reaction H2O* + F* → HF* + OH* on Al/Cu-terminated θ-CuAl2(101) by harmonic transition-state theory on rev-vdW-DF2 (remark: this method missed its lab check on barriers) => log10 kb (s⁻¹ per site, unit coverages) at 300 °C 12.6